DFT results

LAK on r2SCAN geometries gives SnO₂:Ta (P42/mnm, 4.17% of the Sn sublattice, [Ta] = 1.1×10²¹ cm⁻³) (periodic charge-neutral doping, pristine r2SCAN lattice constants, SOC not included) (remark: not checked against measurements) a free-electron density normalized to the dopant density (n/N_dop) of 1.
r2SCAN-D4//ωB97X-D3(BJ) gives the gas-phase dissociative electron attachment e⁻ + AlMe(OSiMe3) → Al(OSiMe3) + CH3⁻ (remark: not checked against measurements) a thermochemical threshold Eth(0 K) of 1.63 eV.
HSE06 on r2SCAN+rVV10 geometries gives Sc-substituted polar orthorhombic ZrO₂ with Sc on 6.25% of cation sites and 1.56% of the O sites vacant to compensate it (polar-phase (001) in-plane lattice, ε∥ = -1%, this phase in its lowest-energy epitaxial orientation, single quasirandom Zr₃₀Sc₂O₆₃ supercell) (remark: not checked against measurements) a highest occupied level relative to that of the polar Pca2_1 film, aligned at the anions of 0.00 eV and a CBO with respect to the polar Pca21 film, aligned at the anions of 0.00 eV.
r2SCAN+rVV10//rev-vdW-DF2 gives SiCl3OC(CH3)(CHC(CH3)(O)) adsorbed on Ru/Si-terminated CsCl-type RuSi(110) (remark: the same calculation in rev-vdW-DF2 missed its lab check on binding energies; a lower, chelated state may have been missed) a Gibbs free energy change on adsorption (harmonic) at 200 °C and 10 Pa of 0.31 eV, a Gibbs free energy change on adsorption (harmonic) at 300 °C and 10 Pa of 0.63 eV and a Gibbs free energy change on adsorption (harmonic) at 400 °C and 10 Pa of 0.95 eV.
rev-vdW-DF2 gives Mo(C₂H₅)F₂ on Mo(110) a r(C–C) within the adsorbate of 1.53 Å and a longest Mo–F bond in the adsorbed species of 2.13 Å.
spin-polarized r2SCAN+rVV10 on geometries relaxed without spin predicts that the short-circuited Al/KNbO₃/Al heterostructure (tetragonal P4mm film, all layers (001)-oriented) (16 cation planes thick, ending in NbO2 below and KO above, fcc Al strained to fit the film, abrupt single-domain model, at the top electrode) (remark: the same calculation in r2SCAN+rVV10 missed its lab check; an electrode reconstructed; sensitive to the k-mesh; carriers spilled into the film in r2SCAN+rVV10, so barriers and fields reflect a pinned band edge, not the interface; includes any change in the interface's bonding) has a ΔΦB for electrons (P away from electrode − P toward electrode) of 0.29 eV.
DD-r2SCAN predicts that a defect pair of Mg-site Li and the Mg vacancy in periclase (magnesia) (most favourable atomic arrangement for each defect charge) (remark: the pair may not be bound; the supercell may bias an open shell's anisotropy; not checked against measurements) has a minimum dE_f/dε over defect orientations for biaxial tensile strain in the (001) plane, q = -2, EF at the VBM of -91 meV/%, a max. slope of formation energy vs. (001) biaxial tensile strain across orientational variants of the defect, q = -2, EF = VBM of -66 meV/%, a dE_f/dε for uniaxial stress ∥ [110] (ε > 0 in tension, q = -2, EF = E_VBM, min. over orientations) of -47 meV/% and an upper limit over orientations of the formation energy vs. tensile strain slope, uniaxial stress along [110], charge -2, Fermi energy at the valence band edge of -17 meV/%.
binary-encounter-Bethe (BEB) theory on Hartree-Fock orbitals with an ωB97M-V threshold predicts that gaseous LuO (name: lutetium monoxide) (remark: not checked against measurements; Hartree-Fock's electronic state may differ from DFT's) has an electron-impact ionization rate constant (Maxwellian EEDF, Te = 2 eV) of 9.5e-16 m³/s, an electron-impact ionization rate constant (Maxwellian EEDF, Te = 3 eV) of 4.4e-15 m³/s, an electron-impact ionization rate constant (Maxwellian EEDF, Te = 5 eV) of 1.8e-14 m³/s and an electron-impact ionization rate constant (Maxwellian EEDF, Te = 10 eV) of 6.3e-14 m³/s.
rev-vdW-DF2 predicts that the reaction H2O* → OH* + H* on Si-terminated CoSi2(111) precovered with 5.4 SiCl per nm² (cell cross-section 1.12 nm^2) (remark: this method missed its lab check on clean surfaces' barriers; any barrier to entering the layer is left out) has an Ea,app (from the gas-phase reactant) of -0.08 eV.
r2SCAN+rVV10 gives a free-standing (110) film of 16 cation layers cut from monoclinic (P21/c) HfO2 (bare) (remark: not checked against measurements) a mean Bader charge of the cations in cation layer 7, counted inward from the surface and averaged over the two faces of 2.65 e and a mean Bader charge of the cations in cation layer 8, counted inward from the surface and averaged over the two faces of 2.65 e.
a collision-limit estimate on ωB97M(2)//PBE0-D3(BJ) predicts that the gas-phase reaction Si(NMe2)3(OtBu) → Si(NMe2)3 + OtBu (remark: not checked against measurements) has a log10 of an upper bound on the high-pressure rate constant in s⁻¹ at 200 °C of -35.4, a log10 of an upper bound on the high-pressure rate constant in s⁻¹ at 300 °C of -25.6 and a log10 of an upper bound on the high-pressure rate constant in s⁻¹ at 400 °C of -18.6.
optB88-vdW//rev-vdW-DF2 gives the SiH₃Cl* → SiH₂Cl* + H* step on the Si-terminated RhSi(011) slab (MnP prototype, axes b < a < c) (remark: not checked against measurements) a ΔE of reaction with adsorbates at infinite separation of -1.06 eV.
DD-PBE0 on r2SCAN geometries gives an extra Ca atom in amorphous SiOₓ with x = 1.5 (average of the lowest-energy sites of the cells) (remark: not checked against measurements; the glass is a bond-switching model) a (2+/+) CTL above the VBM of 3.05 eV and a (+/0) CTL above the VBM of 3.35 eV.
PBE0-D3(BJ)//ωB97X-D3(BJ) gives the reaction TiClBr₂(g) + e⁻ → TiClBr(g) + Br⁻(g) (remark: not checked against measurements) a thermochemical threshold Eth(0 K) of 0.52 eV.
B2GP-PLYP-D3(BJ)//ωB97X-D3(BJ) gives the reaction SnCl(NH₂)₃(g) + e⁻ → Sn(NH₂)₃(g) + Cl⁻(g) (remark: not checked against measurements) a thermochemical threshold Eth(0 K) of 0.36 eV.
r2SCAN+rVV10//rev-vdW-DF2 predicts that Ru(EtCp)2 adsorbed on Al-terminated RuAl(100) precovered with 4.3 C2H5 per nm² (cell cross-section 1.61 nm^2) (remark: the same calculation in rev-vdW-DF2 missed its lab check on clean surfaces) has an adsorption energy, with more negative values meaning stronger binding of -0.73 eV and a change in adsorption energy relative to the clean surface (positive = weaker binding) of 0.06 eV.
PBEsol predicts that Ruddlesden-Popper Ba2TiO4 ((001) film at +2% biaxial strain, space group Cmcm, the ideal Ruddlesden-Popper cell's axes a ≤ b, single domain at 0 K and fixed strain) (remark: the same calculation in r2SCAN+rVV10 missed its lab check) has a through-thickness large-signal dielectric constant κ for a ±1 MV/cm field swing of 19.3, an induced OOP polarization at a bias field of 1 MV/cm of 1.62 μC/cm² and a stored energy density at an out-of-plane field of 1 MV/cm of 0.81 J/cm³.
r2SCAN gives Co located at the Σ7 (0001) twist grain boundary of hcp Ru (Ru substitutional site, 1.1 Å off the boundary plane, 1 solute/1.33 nm²) (remark: this method missed its lab check) an E_seg relative to a substitutional site in bulk Ru (negative if bound) of -0.21 eV.
HSE06 on r2SCAN+rVV10 geometries predicts that a free-standing wurtzite (P6_3mc) AlN(0001) slab with 4 cation layers (2 by 2 cell, the positive face taking up 3 F⁻ and the negative face the same number of H⁺ for every 33 Å²) (remark: not checked against measurements; sensitive to the arrangement of H) has a vacuum-level shift on going from the negatively to the positively polarised face of 5.02 eV.
r2SCAN+rVV10//rev-vdW-DF2 gives N transfer from adsorbed CH₂N to the Si/Ti-terminated C54-TiSi₂(131) surface (unit cell with a < b < c) to give CH₂* and N* (remark: not checked against measurements) a ΔE of reaction with adsorbates at infinite separation of -0.66 eV.
PBEsol + Kubo-Greenwood predicts that random vacancies on the N sublattice of zirconium mononitride (Fm-3m, cubic) (c = 5.8/100 per lattice site, or 12% relative to N sites only, static ions, directional average) (remark: not checked against measurements) has an electrical resistivity in the T → 0 limit of 68.1 uOhm cm and a concentration-normalised residual resistivity of the defects of 12 μΩ cm per % of sites.
r2SCAN+rVV10 predicts that the etch step (*Si)SiH2Cl + HCl(g) → *SiH + SiH2Cl2(g) (HCl breaking the last Si-Si back bond) on slab of Si(111) whose top-layer atoms are each capped with one H (supercell cross-section 1.15 nm²) (remark: its k-points omit Γ, so the gap may be too wide) has a lowest unoccupied eigenvalue of the reacted slab, referenced to the vacuum level, with no gas-phase products present of -3.62 eV.
transition-state theory on optB88-vdW//r2SCAN+rVV10 (no better than guessing on published processes) gives the initial uptake of HfCl4 after the inhibitor HCOOH (100 Pa; a layer with a one-molecule gap in each cell wherever it stays) on uncovered W(110) vs. NH₂/NH-terminated amorphous Si₃N₄ (4.3 and 4.3 per nm² respectively) (precursor pressure at the surface 10 Pa) (remark: r2SCAN+rVV10 missed its lab check on sticking probabilities; first steps on ideal surfaces, not a film's selectivity; one patch of a glass that a learned potential made; the slab has a lower form; this approach missed its lab check on selectivity; uptake on Si3N4 is rough; uptake on W(110) is rough) an orders of magnitude by which uptake on W(110) is faster than on Si₃N₄ at 150 °C of 0.0.
r2SCAN-D4//ωB97X-D3(BJ) predicts that the gas-phase ion-pair formation e⁻ + InMeCl2 → InMeCl⁺ + Cl⁻ + e⁻ (remark: not checked against measurements) has a thermochemical threshold Eth(0 K) of 7.34 eV.